Simulation summary

| Formula | Space group | System | Functional | Result | experiment |
|---|---|---|---|---|---|
| GaAlNAs | Pmm2, orthorhombic | - | DFT-PBE | lattice parameter a 3.536 Å; unit-cell parameter b 3.674 Å; lattice parameter c 5.104 Å; calculated density 4.649 g/cm3; mean nearest-neighbour (NN) spacing 2.116 Å | - |
| β-copper monochloride | - | - | DFT-PBEsol | lattice parameter a 3.732 Å; lattice parameter c 6.209 Å; calculated density 4.391 g/cm3; mean nearest-neighbour (NN) spacing 2.283 Å | a = 3.91, c = 6.42 Å (wurtzite, 298 K); CuCl (zincblende, F-43m): density = 4.136 g/cm³ |
| ScZrRu₃Ni₃ | P4̄m2, tetragonal | at 2.5 GPa | DFT-PBEsol | lattice parameter a 3.823 Å; lattice parameter c 7.378 Å; calculated density 9.479 g/cm3; mean nearest-neighbour (NN) spacing 2.637 Å; shortest bond length from Ru to its first coordination sphere 2.630 Å; first-shell Ru bond distance (max.) 2.703 Å | - |
| FePdAs₂Se₂ | P2₁, monoclinic | at 10 GPa | DFT-PBEsol | lattice parameter a 5.726 Å; unit-cell parameter b 5.724 Å; lattice parameter c 5.744 Å; calculated density 8.291 g/cm3; mean nearest-neighbour (NN) spacing 2.308 Å; shortest bond length from Fe to its first coordination sphere 2.256 Å | - |
| YSc₆InN₈ | C2/m, monoclinic | at 12 GPa | DFT-PBE | lattice parameter a 10.08 Å; unit-cell parameter b 4.516 Å; lattice parameter c 8.982 Å; calculated density 5.311 g/cm3; mean nearest-neighbour (NN) spacing 2.209 Å; shortest bond length from Sc to its first coordination sphere 2.167 Å | - |
| TbFe2SnO6 | Amm2 | - | PBE+U | lattice parameter a 3.672 Å; unit-cell parameter b 7.579 Å; lattice parameter c 9.547 Å | - |
| AuAlSe₂ | Pmn2₁, orthorhombic | - | PBE+D3(BJ) | lattice parameter a 3.927 Å; unit-cell parameter b 10.82 Å; lattice parameter c 4.381 Å; calculated density 6.811 g/cm3; mean nearest-neighbour (NN) spacing 2.451 Å; shortest bond length from Se to its first coordination sphere 2.375 Å | - |
| ordered In₀.₂₅Ga₀.₅Al₀.₂₅P | Cm, monoclinic | - | DFT-PBEsol | lattice parameter a 14.58 Å; unit-cell parameter b 3.915 Å; lattice parameter c 6.777 Å; calculated density 3.924 g/cm3; mean nearest-neighbour (NN) spacing 2.378 Å; conventional-cell β 117.6 degrees | - |